Simulation summary

DFT (r2SCAN) run on orthorhombic Li7AuN2 (Cmmm), neutral N vacancy, 40-atom supercell finished: average outward displacement of the defect's nearest neighbors = 0.179 angstrom, greatest distance moved by any host atom = 0.295 angstrom
DFT (r2SCAN) run on monoclinic Pt7PdGe2Si6 (Pm), neutral Pt vacancy (site 2 of 7), 32-atom supercell finished: average outward displacement of the defect's nearest neighbors = -0.108 angstrom, greatest distance moved by any host atom = 0.366 angstrom
DFT (r2SCAN) run on rhombohedral Ba8Rh3Ag (R-3m), neutral Rh vacancy, 24-atom supercell finished: average outward displacement of the defect's nearest neighbors = 0.169 angstrom, greatest distance moved by any host atom = 0.190 angstrom
r²SCAN+rVV10 run on Ca2HgI4 (R-3m), neutral Ca-on-I antisite (site 1 of 2), 28-atom cell finished: average outward displacement of the defect's nearest neighbors = -0.121 angstrom, greatest distance moved by any host atom = 0.579 angstrom
DFT (r2SCAN) run on Ir2Co2PtAl5 (C2/m), neutral Pt-on-Ir antisite, 30-atom cell finished: average outward displacement of the defect's nearest neighbors = 0.015 angstrom, greatest distance moved by any host atom = 0.046 angstrom
DFT (r2SCAN) run on Ta4WC2N3 (Cm), neutral N-on-C antisite (site 2 of 2), 30-atom cell finished: average outward displacement of the defect's nearest neighbors = 0.007 angstrom, greatest distance moved by any host atom = 0.012 angstrom
DFT (r2SCAN) run on TlGeVCl6 (P312), neutral Cl vacancy, 27-atom cell finished: average outward displacement of the defect's nearest neighbors = 0.107 angstrom, greatest distance moved by any host atom = 0.421 angstrom
DFT (r2SCAN) run on monoclinic Sr3LaPt8 (Cm), neutral La on the Sr site (next to 1 La, 12 Pt and 3 Sr), 36-atom supercell finished: average outward displacement of the defect's nearest neighbors = -0.007 angstrom, greatest distance moved by any host atom = 0.053 angstrom
hybrid DFT (HSE06) run on rhombohedral Zn8S3Se5 (R3m), neutral Se vacancy (site 4 of 5), 48-atom supercell finished: average outward displacement of the defect's nearest neighbors = -0.313 angstrom, greatest distance moved by any host atom = 0.590 angstrom
DFT-PBEsol run on triclinic NaPSe3 (P-1), neutral Se vacancy (site 2 of 3), 30-atom supercell finished: average outward displacement of the defect's nearest neighbors = -0.220 angstrom, greatest distance moved by any host atom = 0.382 angstrom
DFT (r2SCAN) run on Pt12GaSn3 (P4/mmm), neutral Sn vacancy (site 2 of 2), 32-atom cell finished: average outward displacement of the defect's nearest neighbors = -0.051 angstrom, greatest distance moved by any host atom = 0.123 angstrom
DFT (r2SCAN) run on trigonal Ga8P3As2Sb3 (P3m1), neutral Ga vacancy (next to 4 P), 48-atom supercell finished: average outward displacement of the defect's nearest neighbors = 0.015 angstrom, greatest distance moved by any host atom = 0.138 angstrom
DFT (r2SCAN) run on monoclinic CaFeSbO5 (C2/c), neutral Ca vacancy, 32-atom supercell finished: average outward displacement of the defect's nearest neighbors = 0.207 angstrom, greatest distance moved by any host atom = 0.370 angstrom
DFT (r2SCAN) run on monoclinic Al6N4PSb (Cm), neutral Al vacancy (site 2 of 6), 24-atom supercell finished: average outward displacement of the defect's nearest neighbors = 0.198 angstrom, greatest distance moved by any host atom = 1.421 angstrom
DFT (r2SCAN) run on HfPtGa6 (R-3m), neutral Pt vacancy, 32-atom cell finished: average outward displacement of the defect's nearest neighbors = -0.457 angstrom, greatest distance moved by any host atom = 0.486 angstrom
hybrid DFT (HSE06) run on Y2NiF8 (C2/m), neutral F vacancy (next to 1 Ni and 1 Y), 33-atom cell finished: average outward displacement of the defect's nearest neighbors = -0.114 angstrom, greatest distance moved by any host atom = 0.237 angstrom
DFT (r2SCAN) run on tetragonal Mg2BiO4 (I41/amd), neutral O vacancy, 28-atom supercell finished: average outward displacement of the defect's nearest neighbors = 0.123 angstrom, greatest distance moved by any host atom = 0.235 angstrom
DFT (r2SCAN) run on trigonal Mg3Pd4Al2 (P-3m1), neutral Mg vacancy (8-fold site), 36-atom supercell finished: average outward displacement of the defect's nearest neighbors = -0.078 angstrom, greatest distance moved by any host atom = 0.132 angstrom
DFT (r2SCAN) run on monoclinic Ag5Al7 (Pm), neutral Ag vacancy (site 2 of 5), 24-atom supercell finished: average outward displacement of the defect's nearest neighbors = -0.051 angstrom, greatest distance moved by any host atom = 0.096 angstrom
hybrid DFT (HSE06) run on triclinic BaSr2CrF8 (P-1), neutral Ba on the Sr site, 36-atom supercell finished: average outward displacement of the defect's nearest neighbors = 0.101 angstrom, greatest distance moved by any host atom = 0.161 angstrom
DFT (r2SCAN) run on Ni3Se4O10Cl2 (C2/m), neutral O vacancy (site 1 of 3), 38-atom cell (remark: not the ground state) finished: average outward displacement of the defect's nearest neighbors = -0.270 angstrom, greatest distance moved by any host atom = 0.277 angstrom
DFT (r2SCAN) run on tetragonal Hf3CN2 (P4/mmm), neutral N vacancy (site 3 of 3), 48-atom supercell finished: average outward displacement of the defect's nearest neighbors = 0.059 angstrom, greatest distance moved by any host atom = 0.061 angstrom
DFT (r2SCAN) run on rhombohedral In8P3As5 (R3m), neutral P vacancy (site 1 of 3), 48-atom supercell finished: average outward displacement of the defect's nearest neighbors = -0.195 angstrom, greatest distance moved by any host atom = 0.632 angstrom
DFT (r2SCAN) run on triclinic Mg3ZnGa4 (P-1), neutral Zn vacancy, 32-atom supercell finished: average outward displacement of the defect's nearest neighbors = -0.097 angstrom, greatest distance moved by any host atom = 0.325 angstrom